Simulation summary

DFT (r2SCAN) run on FeAuI4 in I-4 finished: maximum spin polarization of the current over all directions = 0.0 %, largest altermagnetic splitting between spin-up and spin-down bands = 0.00 eV, average AM spin splitting = 0.000 eV
r2SCAN+U+rVV10 run on Ba2CrO2(CO3) in Pmc21 finished: enthalpy of formation = -2.49 eV atom⁻¹
hybrid DFT (HSE06) run on NaBaSeF in P4/nmm finished: calculated minimum direct energy gap = 3.77 eV
DFT-PBE run on LiMgPdSb in F-43m finished: enthalpy of formation = -0.58 eV atom⁻¹
r2SCAN+rVV10 run on WICl in P-1 finished: density ρ = 6.95 g/cm3, formation energy with respect to competing phases = 43 meV per atom, cohesive energy (E_coh) = 4.28 eV atom⁻¹
DFT (r2SCAN) run on BaSrF4 in P21/c finished: density ρ = 4.92 g/cm3, cohesive energy (E_coh) = 5.36 eV atom⁻¹
an optimally tuned hybrid (PBE-based) run on Ba5Bi2O9Cl2 in R32 finished: short-range HFX fraction α_SR (tuned) = 19.5 %, Wannier function spread (tuning orbital) = 1.75 Å²
r2SCAN+rVV10 run on KHoS2 in R-3m (remark: 4f moments left out) finished: total magnetic moment per atom = 0.00 μB per atom
DFT-PBE run on K4CaU3O12 in Im-3m finished: total magnetic moment per atom = 0.00 μB per atom
DFT (r2SCAN) run on Ti2NbBi in P4/mmm finished: mean atomic volume = 18.9 A^3/atom
DFT-PBE run on BiTaO3S in P21/m finished: mean atomic volume = 17.7 A^3/atom
DFT (r2SCAN) run on Nb2Re2Fe3 in P6/mmm finished: enthalpy of formation = -0.08 eV atom⁻¹
r2SCAN+U run on Ca2TaMoO6 in P21/m finished: density ρ = 6.14 g/cm3, formation energy with respect to competing phases = -20 meV per atom
r2SCAN+U run on Sr2CoRhO6 in P-1 finished: maximum on-site magnetic moment = 2.88 μ_B, saturation magnetic polarisation J_s = 0.03 T, unsigned degree of spin polarisation at E_F = 20 %
DFT (r2SCAN) run on MnFe2As in Cmcm finished: enthalpy of formation = -0.20 eV atom⁻¹
DFT (r2SCAN) run on Ra2ScUO6 in Fm-3m finished: calculated energy gap = 1.93 eV
r2SCANh run on MgS in P42/mnm finished: calculated minimum direct energy gap = 4.66 eV, density ρ = 1.98 g/cm3, formation energy with respect to competing phases = 52 meV per atom; vs measured: MgS (cubic, Fm-3m): density = 2.68 g/cm³ (298 K)
DFT (r2SCAN) run on Mg2Zn3Si in P63/mmc finished: enthalpy of formation = -0.03 eV atom⁻¹
DFT-PBE run on hexagonal CsVCl3 in P63/mmc finished: density ρ = 3.36 g/cm3, formation energy with respect to competing phases = -50 meV per atom, cohesive energy (E_coh) = 3.70 eV atom⁻¹
DFT (r2SCAN) run on InAlTe2 in I4/mcm finished: density ρ = 5.27 g/cm3, formation energy with respect to competing phases = 9 meV per atom, cohesive energy (E_coh) = 3.10 eV atom⁻¹
r2SCAN+U run on CoVCl6 in C2 finished: calculated minimum direct energy gap = 1.03 eV
DFT-PBE run on La4Mg2PtGe3 in Immm finished: density ρ = 6.48 g/cm3, formation energy with respect to competing phases = 45 meV per atom, cohesive energy (E_coh) = 4.45 eV atom⁻¹, DOS at the Fermi level = 0.74 per eV per atom
DFT (r2SCAN) run on TiNi in I4/mmm finished: total magnetic moment per atom = 0.00 μB per atom
DFT (r2SCAN) run on Ba2AuBi in Fm-3m finished: electronic part of the relative permittivity at the r²SCAN level = 17.37
PBEsol, harmonic run on Rb2TiTaTe6 in P-3m1 finished: lowest zone-centre optic phonon wavenumber calculated with PBEsol (negative when imaginary) = -40 cm⁻¹, PBEsol wavenumber of the highest mode at q = 0 with no LO-TO correction = 236 cm⁻¹, lowest phonon frequency at cell-doubling q-points (PBEsol, negative if imaginary) = -36 cm⁻¹, GGA-PBEsol frequency of the leading phonon instability (negative, 0 if absent) = -40 cm⁻¹, highest phonon frequency calculated with PBEsol = 236 cm⁻¹
DFT (r2SCAN) run on Ba2AgBi in Fm-3m finished: total magnetic moment per atom = 0.00 μB per atom
r2SCAN+rVV10 run on BaMn2As2 in I4/mmm finished: enthalpy of formation = -1.00 eV atom⁻¹
DFT (r2SCAN) run on Cs2AuAlF6 in I4/mmm finished: enthalpy of formation = -2.90 eV atom⁻¹
r2SCAN+U run on TlFeCr2O8 in C2/m finished: density ρ = 4.38 g/cm3, formation energy with respect to competing phases = -20 meV per atom
r2SCAN+rVV10 run on Mn2FeSbO6 in R3 finished: mean atomic volume = 11.1 A^3/atom
DFT (r2SCAN) run on Sr8Fe2Sb2O7 in R-3m (remark: the magnetic order is undecided) finished: total magnetic moment per atom = 0.27 μB per atom
DFT-PBE run on NiRuF6 in R-3 finished: maximum on-site magnetic moment = 1.59 μ_B, saturation magnetic polarisation J_s = 0.00 T, energetic preference for ferromagnetism over the lowest-lying alternative ordering = -6 meV per magnetic atom